First-principles data

Tl5BiTe4, slab model of the (110) surface, thickness t ≈ 9 Å (ordered-cell indices), In substitution at the outermost Tl sites / HSE12s / calculated VBM–CBM gap 0.90 eV
YSc5P6 (C2/m, monoclinic), (010)-oriented surface, 16.9 Å slab / vdW-DF / calculated VBM–CBM gap 0.00 eV